Simulation summary

AM05 run on Mn₇Ir (space group I4/mmm) finished: net spin moment = 2.53 μB per atom
GGA-PBEsol run on ZrAuIn (space group P6₃/mmc) finished: formation energy = -0.48 eV atom⁻¹
r²SCAN run on SrCaNBr (space group R3̄m) (remark: without LO-TO splitting) finished: highest-frequency Γ mode without LO–TO splitting = 472 1/cm
GGA-PBEsol run on In₃Ga₃As₂P₄ (space group Pmm2) finished: mh* (harmonic average over directions) = 0.121 m_0, Hill shear modulus = 37.59 GPa, polycrystalline Young's modulus (Hill) = 95.68 GPa, Poisson's ratio (Hill) = 0.273, theoretical Vickers hardness (Hv, empirical model) = 5.676 GPa
GGA-PBEsol run on Mg₂HgZnTe₂S₂ (space group Fmm2) finished: Hill shear modulus = 16.57 GPa, polycrystalline Young's modulus (Hill) = 44.58 GPa, maximum zone-centre phonon frequency ω_max of the modelled cell = 335.8 1/cm, E_mix (ref. Mg₂HgZnS₄ and Mg₂HgZnTe₄, both I4̄2m) = 37.93 meV per atom, Poisson's ratio (Hill) = 0.345, isotropic aggregate VP = 3.783 km/s
GGA-PBEsol run on LiLuS₂ (space group I4₁/amd) finished: formation energy = -1.86 eV atom⁻¹
r²SCAN run on ScNiSn (space group P6₃mc) finished: a-axis lattice constant = 4.347 Å, lattice parameter c = 6.668 Å, density ρ = 6.766 g/cm3, mean nearest-neighbor separation = 2.643 Å
QSGW run on Li7TaO6 (space group R3), +1.2% uniaxial strain along [0001] finished: calculated E_gap = 8.19 eV
r²SCAN+D3(BJ)-ATM+SOC run on RbAg₂RhF₆ (space group R3̄), (112̄0) in-plane biaxial strain of +1.6% finished: calculated direct gap Eg,dir = 2.178 eV
r²SCAN run on HfAgZn (space group P4/nmm) finished: a-axis lattice constant = 3.148 Å, lattice parameter c = 10.75 Å, density ρ = 10.96 g/cm3, mean nearest-neighbor separation = 2.761 Å
HSEsol run on SrAgP (space group P6₃/mmc) finished: calculated direct gap Eg,dir = 0.842 eV
SCAN run on Ni2SnIn (space group P4/mmm) finished: atomic volume = 15.1 Å³ per atom